DFT results

With RPBE//rev-vdW-DF2, we obtain for SiH3Cl adsorbed on Si-terminated Mo3Si(110) precovered with 3.7 N(CH3)2 per nm² (1.35 nm² cell) (remark: the same calculation in rev-vdW-DF2 missed its lab check on clean surfaces; an adsorbed state may be short-lived; the search may have missed a lower arrangement of the layer) an adsorption energy (negative values indicate binding) of -0.30 eV and a change in adsorbate binding energy from the clean surface (positive = weakened, negative = strengthened) of 0.59 eV.
With HSE06, we obtain for the nitrogen-boron pair (N_O–B_Mg) in magnesium oxide MgO (charge -1, spin 1/2, about Cs symmetry, nucleus: O with 5 Mg at 1.97 to 2.05 Å, 2.89 Å from the atom with the most spin) (remark: this charge is never the stable one) a ¹⁷O A-tensor eigenvalue of smallest magnitude of -30.8 MHz, a ¹⁷O principal hyperfine coupling constant (middle by magnitude) of -30.9 MHz, a ¹⁷O principal hyperfine coupling constant (largest in magnitude) of -43.7 MHz and a core-polarization contribution to the ¹⁷O isotropic hyperfine coupling constant of 2.77 MHz.